optB88-vdW//rev-vdW-DF2 run on C49-TiSi2(021) slab (bulk axes a < c < b) with a layer of F adatoms on its Si-terminated surface, 1.36 nm² cell (remark: not checked against measurements; the surface itself rearranges; lies above a mixture of thinner and denser layers in rev-vdW-DF2) finished: mean formation energy per adsorbate (7.4 per nm², against F2(g)) = -4.03 eV
PBEsol on HSE06 geometries run on SiO2 on Si(001) (model 3), O dangling bond (backed by one Si) with F in place of the O (charge 0; 5.4 Å into the amorphous SiO2 from the interface; nearest its centre are F at 0.0 Å, Si at 1.6 Å and O at 2.5 Å) in a stack (remark: atoms' shifts narrowly missed their lab check; one small model of the interface) finished: initial-state O 1s binding-energy shift caused by the defect (one atom 3.8 Å from the defect's centre) = 0.03 eV, initial-state O 1s binding-energy shift caused by the defect (one atom 4.0 Å from the defect's centre) = 0.08 eV, initial-state O 1s binding-energy shift caused by the defect (one atom 4.2 Å from the defect's centre) = -0.10 eV
DFT (r2SCAN) run on near-interfacial H_i defect in an a-Al2O3/a-SiO2 stack, 3.6 Å into the amorphous SiO2 from interface 2, bonded to 1 O at charge +1, bonded to 1 Si at charge -1 (remark: one site in one model; shallow levels aren't counted) finished: stable charge with the Fermi level at the VBM of amorphous Al2O3 = 1 e, stable charge with the Fermi level at the CBM of amorphous Al2O3 = -1 e
LC-ωPBE-D3(BJ)/SMD//B3LYP-D4 run on Ge(GeH3)2F-GeH3 + HO2⁻ reaction (aqueous Ge-Ge oxidation, cluster model of Ge), 3 further explicit waters, etchant at 1 mol/L, multistep oxidation (remark: this method missed its lab check; no saddle was found, so a constrained structure stands in for it; in ωB97M-V/SMD it lies below a neighboring minimum, so is no barrier from that side) finished: Gibbs energy of the first transition state relative to the separated reactants (Ge-O forms, 25 °C) = 16.3 kJ/mol
r2SCAN+rVV10 run on otherwise clean Ge(001)-2×1, strained by −1.5% in its plane, reaction PH2* → PH* + H* (decomposition of an adsorbed fragment; the group's H moves to a surface Ge atom that is two bonds from its site, and its P atom bonds to a surface Ge atom that is two bonds from its site) at the two atoms of one dimer (Ge-PH2 and Ge-H), 2.48 nm² cell (remark: this method missed its lab check on barriers; a state with two lone dangling bonds may have a lower, spin-polarized form; its electronic state is in doubt; the path was followed in a higher electronic state) finished: activation barrier = 1.45 eV, reverse barrier = 1.04 eV
HSE06-D3(BJ)//r2SCAN+rVV10 run on Si(100)-(2×1):Cl with one Cl per dimer atom, etch step (*O)2(*SiCl)SiCl + HCl(g) → (*O)(*SiCl)SiCl2 + *OH (HCl breaking the Si-O back bond; O inserted in two of its back bonds), 1.18 nm² cell (remark: r2SCAN+rVV10 missed its lab check on barriers) finished: activation barrier (from the adsorbed state) = 1.54 eV, transition-state energy (relative to the separated reactants) = 1.37 eV, reverse barrier = 1.06 eV, overall barrier (largest rise from any state to a later one) = 1.54 eV
hybrid DFT (HSE06) run on HfZrO4 (HZO) (space group Pc, No. 7), Ti atom occupying a Hf lattice site (TiHf), polar orthorhombic phase, Hf and Zr in alternate (001) planes, charge +2, spin 1, about C1 symmetry, nucleus: Ti with 7 O at 1.90 to 2.21 Å, part of the defect, 2.21 Å from the atom with the most spin (remark: transition-metal guests' couplings missed their lab check; a lower, rearranged state exists; much of the isotropic part may be the PAW potential's error; the orbital term is left out, and may be large) finished: principal ⁴⁷Ti hyperfine value (smallest in size) = 3.30 MHz, principal ⁴⁷Ti hyperfine value (middle in size) = 3.45 MHz, principal ⁴⁷Ti hyperfine value (largest in size) = 3.71 MHz, core-polarization part of the isotropic ⁴⁷Ti hyperfine coupling = -1.55 MHz
r2SCAN+rVV10//rev-vdW-DF2 run on the reaction CH3C(CH2)CHC(CH3)CH2O* → CH3C(CH)CHC(CH3)CH2O* + H* on Ru(0001) (remark: the same calculation in rev-vdW-DF2 missed its lab check) finished: activation barrier from the adsorbed reactant = 0.41 eV
PBEsol ΔSCF on r2SCAN+rVV10 geometries run on clean MgO(100), N atom (bonded to 2 C and Si) of intact adsorbed SiH3(NiPr2), coverage 0.71 per nm² (remark: its lab check passed, but had no case like this) finished: core-level N 1s binding energy (from the vacuum level of the adsorbate-free surface, calibrated to one measured line) = 402.50 eV
RPBE//rev-vdW-DF2 run on cyclo-C(CH)CHCHCHCH_ads at the Rh(211) surface (remark: the same calculation in rev-vdW-DF2 missed its lab check) finished: formation energy (against CH4(g) and H2(g)) = 7.29 eV
transition-state theory on HSE06-D3(BJ)//r2SCAN+rVV10 run on a-HfO2 with a surface OH coverage of 6.7 per nm², reaction O-H* + Ta(NMe2)5 → O-Ta(NMe2)4* + HNMe2 (Ta(NMe2)5 = pentakis(dimethylamido)tantalum), 1.19 nm² cell, gas at 10 Pa (remark: r2SCAN+rVV10 missed its lab check on sticking probabilities; a lower, reacted state exists; an upper limit; no saddle was found; one patch of a glass that a learned potential made) finished: log10 of the net rate per site in s⁻¹, ignoring competing reactions (150 °C) = 4.1, log10 of the net rate per site in s⁻¹, ignoring competing reactions (250 °C) = 4.1, log10 of the net rate per site in s⁻¹, ignoring competing reactions (350 °C) = 4.0, log10 of the net rate per site in s⁻¹, ignoring competing reactions (450 °C) = 4.0
PBE0-D3(BJ)//ωB97X-D3(BJ) run on gaseous Ru(EtCp)Et(CO), name: carbonyl(ethyl)(ethylcyclopentadienyl)ruthenium (remark: not checked against measurements) finished: vertical ionization energy = 7.33 eV, adiabatic ionization energy = 6.88 eV, adiabatic electron affinity (the anion is rearranged) = 0.66 eV, anion vertical detachment energy (the anion is rearranged) = 1.70 eV